PBEsol predicts that a (101̄0)-oriented surface of hcp palladium (7.1-Å-thick slab) has a density of states N(E) averaged over approximately EF ± 0.4 eV of 1.722 states/eV per atom.
GFN1-xTB (tight binding) predicts that MoNbS₂Se₂ in P3m1, No. 156 (remark: doubtful: the average over energy may be far from the value at the Fermi level itself, and can even change the other way) has a density of states N(E) averaged over approximately EF ± 0.4 eV of 0.526 states/eV per atom.
r2SCAN gives Mn₂LaGe in R3̄m, No. 166 a density of states N(E) averaged over approximately EF ± 0.4 eV of 0.747 states/eV per atom.
PBEsol gives Bi substituting for Sn in Si2GeSn in P3m1 (11.1% Bi) a density of states N(E) averaged over approximately EF ± 0.4 eV of 0.153 states/eV per atom.
r2SCAN predicts that Cr₅Te₅S₃ in Cm, No. 8 has a density of states N(E) averaged over approximately EF ± 0.4 eV of 0.257 states/eV per atom, a near-EF spin polarization of 67.07 % and a largest single-site spin moment (m_max) of 2.838 Bohr magnetons.
PBEsol gives the Al_Si defect (next to 5 Co, 3 Ni, 2 Si and 2 Ti) in NiCo₂TiSi₂ in Pmc2₁, No. 26 (12.5% Al doping) a density of states N(E) averaged over approximately EF ± 0.4 eV of 0.673 states/eV per atom.
LDA gives molybdenum ditelluride in P2₁/m, No. 11 a density of states N(E) averaged over approximately EF ± 0.4 eV of 0.377 states/eV per atom.
r2SCAN gives Sn substituting for Li in MnPd2Li in Fm-3m (1 in 8) a density of states N(E) averaged over approximately EF ± 0.4 eV of 0.288 states/eV per atom, a near-EF spin polarization of -12.74 % and a largest single-site spin moment (m_max) of 4.134 Bohr magnetons.
PBE gives O substituting for N in Ti2MoCN2 in P-6m2 (1 in 8) a density of states N(E) averaged over approximately EF ± 0.4 eV of 0.585 states/eV per atom.
LDA predicts that L10 IrV in P4/mmm, No. 123 (biaxially strained by +0.75% in the (001) plane) has a density of states N(E) averaged over approximately EF ± 0.4 eV of 1.065 states/eV per atom.
GFN1-xTB (tight binding) predicts that the V_Ge⁰ defect (site 1 of 4) in SnSi₄CGe₄ in Cm, No. 8 (30-atom supercell) has a density of states N(E) averaged over approximately EF ± 0.4 eV of 0.266 states/eV per atom.
AM05 gives Cu substituting for Ni in MnNiP in P-62m (16.7% Cu) a density of states N(E) averaged over approximately EF ± 0.4 eV of 0.667 states/eV per atom, a total spin magnetic moment of the cell of 12.47 Bohr magnetons and a largest single-site spin moment (m_max) of 2.159 Bohr magnetons.
vdW-DF-cx predicts that Na substituting for Hf in HfTi2N3 in P-3m1 (1 in 4) has a density of states N(E) averaged over approximately EF ± 0.4 eV of 0.329 states/eV per atom.
PBEsol gives the Nb_Ta defect in TaScMg₂ in Pmm2, No. 25 (12.5% Nb doping) a density of states N(E) averaged over approximately EF ± 0.4 eV of 0.948 states/eV per atom.
rev-vdW-DF2 predicts that Hf3TaSe7Te in P3m1 has a density of states N(E) averaged over approximately EF ± 0.4 eV of 0.273 states/eV per atom.
r2SCAN+D3(BJ)-ATM gives the Sb_Ta defect in TaTiCN in R3m, No. 160 (substitution level 1/7) a density of states N(E) averaged over approximately EF ± 0.4 eV of 0.303 states/eV per atom.
WC predicts that Sr substituting for Ca in CaSnPb2 in P4/mmm (12.5% Sr) (remark: doubtful) has a density of states N(E) averaged over approximately EF ± 0.4 eV of 0.414 states/eV per atom.
PBE gives the Zn_Pt⁰ defect in AgZnPt₂ in P4/mmm, No. 123 (32-atom supercell) a density of states N(E) averaged over approximately EF ± 0.4 eV of 0.388 states/eV per atom.
WC predicts that A15 SnTa₃ (remark: doubtful) has a density of states N(E) averaged over approximately EF ± 0.4 eV of 0.922 states/eV per atom.
r2SCAN gives Hf2Zr3NbN6 in P3m1 a density of states N(E) averaged over approximately EF ± 0.4 eV of 0.266 states/eV per atom.
LDA gives Sn substituting for Sb (7-fold site) in Mo3Sb7 in Im-3m (7.14% Sn) a density of states N(E) averaged over approximately EF ± 0.4 eV of 0.890 states/eV per atom.
vdW-DF-cx predicts that Mn₂P₂As₃Br₂Cl in Cm, No. 8 has a density of states N(E) averaged over approximately EF ± 0.4 eV of 0.230 states/eV per atom, a near-EF spin polarization of 20.79 % and a largest single-site spin moment (m_max) of 4.052 Bohr magnetons.
LDA predicts that the C_Ge⁰ defect in Si₂CGe in R3m, No. 160 (28-atom supercell) has a density of states N(E) averaged over approximately EF ± 0.4 eV of 0.165 states/eV per atom.
PBE predicts that the Y_Pb⁰ defect in MgAgAs-type PbAuY (24-atom supercell) (remark: doubtful) has a density of states N(E) averaged over approximately EF ± 0.4 eV of 0.290 states/eV per atom.